When CoCu2In3 [P-3m1] is calculated with DFT (PBEsol), the D_calc is 9.375 g/cm^3, the ⟨dNN⟩ is 2.688 Å, the cell parameter a is 4.441 Å, the unit-cell edge length c is 5.503 Å and the mean distance between the copper site and the 14 closest atoms is 2.922 Å.
When TiCoPtAl [P4222] is calculated with DFT (r2SCAN), the D_calc is 9.964 g/cm^3, the ⟨dNN⟩ is 2.580 Å, the cell parameter a is 6.231 Å, the unit-cell edge length c is 5.646 Å and the mean distance between the platinum site and the 14 closest atoms is 2.790 Å.
When TiZnGa [P6_3/mmc] is calculated with DFT (r2SCAN), the D_calc is 6.724 g/cm^3, the ⟨dNN⟩ is 2.561 Å, the cell parameter a is 4.195 Å, the unit-cell edge length c is 5.931 Å and the mean distance between the gallium site and the 3 closest atoms is 2.422 Å.
When Sr3Sc3Ge2NbO14 [P321] is calculated with hybrid DFT (HSE06), the D_calc is 4.337 g/cm^3, the ⟨dNN⟩ is 1.951 Å, the cell parameter a is 8.483 Å, the unit-cell edge length c is 5.284 Å and the mean distance between the scandium site and the 4 closest atoms is 2.017 Å.
We ran hybrid DFT (HSE06) on Mg4In2AsPN8 [Pm] and found that its D_calc is 4.613 g/cm^3, its ⟨dNN⟩ is 1.855 Å, its cell parameter a is 5.272 Å, its cell length b is 6.506 Å, its unit-cell edge length c is 5.718 Å and its β (conventional cell) is 90.13 degrees.
We ran DFT (PBEsol) on Zr2TaMn3 [P4/mmm] and found that its D_calc is 9.786 g/cm^3, its ⟨dNN⟩ is 2.665 Å, its cell parameter a is 3.095 Å, its unit-cell edge length c is 9.356 Å and its mean distance between the zirconium site and the 14 closest atoms is 2.884 Å.
We ran hybrid DFT (HSE06) on Ca2AsH [P4/nmm] and found that its D_calc is 3.232 g/cm^3, its ⟨dNN⟩ is 2.442 Å, its cell parameter a is 4.418 Å, its unit-cell edge length c is 8.218 Å and its mean distance between the arsenic site and the 14 closest atoms is 3.240 Å.
We ran r2SCAN+rVV10 on AgNiRhCl6 [P-31m] and found that its D_calc is 4.171 g/cm^3, its ⟨dNN⟩ is 2.381 Å, its cell parameter a is 6.205 Å, its unit-cell edge length c is 11.52 Å and its mean distance between the silver site and the 3 closest atoms is 2.427 Å.
We ran DFT (r2SCAN) on KLiInAs [R3m] and found that its D_calc is 3.501 g/cm^3, its ⟨dNN⟩ is 2.874 Å, its cell parameter a is 4.315 Å, its unit-cell edge length c is 20.81 Å and its mean distance between the indium site and the 6 closest atoms is 2.970 Å.
When InBiNb2O8 [I-4] is calculated with hybrid DFT (HSE06), the D_calc is 7.125 g/cm^3, the ⟨dNN⟩ is 1.942 Å, the cell parameter a is 5.187 Å, the unit-cell edge length c is 11.04 Å and the mean distance between the niobium site and the 4 closest atoms is 1.865 Å.
We ran DFT (r2SCAN) on lanthanum cobalt oxide [Imma] and found that its D_calc is 7.174 g/cm^3, its ⟨dNN⟩ is 2.036 Å, its cell parameter a is 5.370 Å, its cell length b is 7.741 Å, its unit-cell edge length c is 5.476 Å and its mean distance between the cobalt site and the 6 closest atoms is 1.945 Å. When LaCoO3 (R-3c) is measured, the density is 7280 kg/m³ (298 K, theoretical density from lattice constants).
When indium metal [R-3m] is calculated with DFT (r2SCAN), the D_calc is 5.835 g/cm^3, the ⟨dNN⟩ is 2.899 Å, the cell parameter a is 8.006 Å, the unit-cell edge length c is 21.19 Å and the avg. 1NN shell distance (In site) is 3.019 Å. Experimentally, In (A6, I4/mmm) has a density of 7.31 g/cm³ (298 K).
When P8TeSe11 [P1] is calculated with r2SCAN+D3(BJ), the D_calc is 3.990 g/cm^3, the ⟨dNN⟩ is 2.293 Å, the cell parameter a is 4.470 Å, the cell length b is 10.10 Å, the unit-cell edge length c is 11.47 Å and the mean distance between the tellurium site and the 2 closest atoms is 2.499 Å.
When elemental rubidium [I4_1/amd] is calculated with DFT (PBEsol), the D_calc is 1.571 g/cm^3, the ⟨dNN⟩ is 4.641 Å, the cell parameter a is 4.641 Å, the unit-cell edge length c is 16.78 Å and the minimum distance from Rb to any other atom is 4.641 Å. When Rb (bc cubic, Im-3m) is measured, the density is 1.53 g/cm³ (293 K).
We ran DFT (r2SCAN) on PtIr3Ge2 [P-6m2] and found that its D_calc is 17.37 g/cm^3, its ⟨dNN⟩ is 2.559 Å, its cell parameter a is 4.252 Å, its unit-cell edge length c is 5.598 Å and its avg. 1NN shell distance (Ir site) is 2.792 Å.
When ScRu2Sb2 [I4/mmm] is calculated with DFT (r2SCAN), the D_calc is 8.000 g/cm^3, the ⟨dNN⟩ is 2.705 Å, the cell parameter a is 4.342 Å, the unit-cell edge length c is 10.80 Å and the mean distance between the antimony site and the 5 closest atoms is 2.585 Å.
We ran DFT (r2SCAN) on NbVB6 [Cm] and found that its D_calc is 5.145 g/cm^3, its ⟨dNN⟩ is 1.888 Å, its cell parameter a is 7.869 Å, its cell length b is 3.004 Å, its unit-cell edge length c is 6.049 Å and its β (conventional cell) is 109.6 degrees.
We ran DFT (r2SCAN) on Ta2NbW5 [Cmmm] and found that its D_calc is 17.25 g/cm^3, its ⟨dNN⟩ is 2.773 Å, its cell parameter a is 6.414 Å, its cell length b is 12.85 Å and its unit-cell edge length c is 6.419 Å.
We ran hybrid DFT (HSE06) on Rb2TeCl4Br2 [I4/mmm] and found that its D_calc is 3.284 g/cm^3, its ⟨dNN⟩ is 2.848 Å, its cell parameter a is 7.534 Å, its unit-cell edge length c is 10.69 Å and its mean distance between the rubidium site and the 12 closest atoms is 3.773 Å.
We ran DFT (r2SCAN) on PbLaAgSe3 [P2_1/m] and found that its D_calc is 6.761 g/cm^3, its ⟨dNN⟩ is 2.873 Å, its cell parameter a is 8.748 Å, its cell length b is 4.270 Å, its unit-cell edge length c is 9.280 Å and its β (conventional cell) is 101.8 degrees.
When Pt2VTeSe5 [Cm] is calculated with DFT (PBEsol), the D_calc is 8.603 g/cm^3, the ⟨dNN⟩ is 2.469 Å, the cell parameter a is 6.204 Å, the cell length b is 11.14 Å, the unit-cell edge length c is 5.387 Å and the β (conventional cell) is 92.82 degrees.
When Ba3CdO4 [Amm2] is calculated with hybrid DFT (HSE06), the D_calc is 6.087 g/cm^3, the ⟨dNN⟩ is 2.462 Å, the cell parameter a is 5.243 Å, the cell length b is 7.843 Å, the unit-cell edge length c is 7.808 Å and the mean distance between the cadmium site and the 2 closest atoms is 2.157 Å.
We ran DFT (r2SCAN) on Lu2S2Te [Immm] and found that its D_calc is 6.367 g/cm^3, its ⟨dNN⟩ is 2.735 Å, its cell parameter a is 4.082 Å, its cell length b is 5.265 Å, its unit-cell edge length c is 13.15 Å and its mean distance between the lutetium site and the 6 closest atoms is 2.783 Å.
When SrTaBiO6 [P312] is calculated with hybrid DFT (HSE06), the D_calc is 6.911 g/cm^3, the ⟨dNN⟩ is 2.072 Å, the cell parameter a is 5.461 Å, the unit-cell edge length c is 5.335 Å and the mean distance between the bismuth site and the 6 closest atoms is 2.090 Å.
We ran DFT (PBEsol) on CuPS3 [P1] and found that its D_calc is 3.097 g/cm^3 and its ⟨dNN⟩ is 2.088 Å.
When CsHgSbCl6 [P312] is calculated with hybrid DFT (HSE06), the D_calc is 3.371 g/cm^3, the ⟨dNN⟩ is 2.763 Å, the cell parameter a is 7.021 Å, the unit-cell edge length c is 7.707 Å and the mean distance between the antimony site and the 6 closest atoms is 2.664 Å.
When TiNbS [P4/nmm] is calculated with r2SCAN+D3(BJ), the D_calc is 5.853 g/cm^3, the ⟨dNN⟩ is 2.512 Å, the cell parameter a is 3.303 Å, the unit-cell edge length c is 8.986 Å and the mean distance between the sulfur site and the 5 closest atoms is 2.496 Å.
We ran r2SCAN+rVV10 on CdB2O3F2 [P31m] and found that its D_calc is 5.035 g/cm^3, its ⟨dNN⟩ is 1.563 Å, its cell parameter a is 4.384 Å, its unit-cell edge length c is 4.361 Å and its mean distance between the cadmium site and the 3 closest atoms is 2.292 Å.
When lanthanum chromate(V) [I4_1/a] (AFM, alternating (001) planes) is calculated with DFT (r2SCAN), the D_calc is 5.259 g/cm^3 and the ⟨dNN⟩ is 1.847 Å.
We ran DFT (r2SCAN) on Sn2Hg6Se6TeS [Imm2] and found that its D_calc is 8.728 g/cm^3, its ⟨dNN⟩ is 2.838 Å, its cell parameter a is 8.166 Å, its cell length b is 8.271 Å, its unit-cell edge length c is 11.69 Å and its mean distance between the mercury site and the 6 closest atoms is 2.936 Å.
When AgAu2Al3In [Amm2] is calculated with DFT (r2SCAN), the D_calc is 9.303 g/cm^3, the ⟨dNN⟩ is 2.765 Å, the cell parameter a is 4.266 Å, the cell length b is 4.101 Å, the unit-cell edge length c is 28.47 Å and the mean distance between the gold site and the 12 closest atoms is 2.897 Å.
When YTaIr2Sb2 [Pmn2_1] is calculated with hybrid DFT (HSE06), the D_calc is 11.73 g/cm^3, the ⟨dNN⟩ is 2.628 Å, the cell parameter a is 4.472 Å, the cell length b is 8.987 Å, the unit-cell edge length c is 6.326 Å and the mean distance between the tantalum site and the 4 closest atoms is 2.633 Å.